{"compound": "amorphous oxide of In and Ga in the atomic ratio 1:2", "system": "In atom (bonded to 6 O; 2.87 Å from the defect) at interstitial H (charge -1; as a hydroxyl; nearest metals Ga at 2.4 Å, Ga at 2.5 Å, Ga at 2.6 Å, Ga at 2.6 Å and In at 2.8 Å)", "method": "LAK on r²SCAN geometries", "remark": "such values missed their lab check, which had only other elements; a learned potential made the glass; metals trap two of the electrons, and in HSE06 such forms are almost never as stable as charge +1; includes a lasting rearrangement of the glass; the sign means little, as η is near 1", "¹¹⁵In quadrupolar coupling constant C_Q [MHz]": -118}